According to GGA-PBE, a (11-20) slab of SiGe [R-3m, no. 166] (3.9 Å thick hydrogen-passivated film) has an E<sub>vac</sub> − E<sub>VBM</sub> of 5.0 eV. At the HSE06@PBE level, a (1 0 0) slab of rutile-type zirconium(IV) oxide (12.3 Å thick) shows an E<sub>vac</sub> − E<sub>VBM</sub> of 8.7 eV.